Simulation summary

rVV10 gives ZrTa2Si2 in P4/mbm an average DOS within approximately ±0.2 eV of the Fermi level of 0.253 states/eV per atom.
GGA-PBEsol predicts that NbMo5Ir2 in P-4m2, tetragonal has an average DOS within approximately ±0.2 eV of the Fermi level of 1.134 states/eV per atom, a Voigt–Reuss–Hill shear modulus of 117.7 GPa, a Hill Young's modulus EH of 311.3 GPa, an elastic constant C11 of 532.3 GPa, an elastic constant C12 of 177.8 GPa and an elastic constant C13 of 175.0 GPa.
r2SCAN meta-GGA predicts that NiCu3 in Pmmm, orthorhombic has an average DOS within approximately ±0.2 eV of the Fermi level of 0.488 states/eV per atom, a Fermi-surface average of vF of 5.051 10⁵ m/s, a Voigt–Reuss–Hill shear modulus of 62.62 GPa, a Hill Young's modulus EH of 168.2 GPa, a ν_VRH of 0.343 and an isotropic aggregate VP of 5.319 km/s.
DFT-LDA gives HfTaGe in Fmmm, orthorhombic an average DOS within approximately ±0.2 eV of the Fermi level of 0.518 states/eV per atom.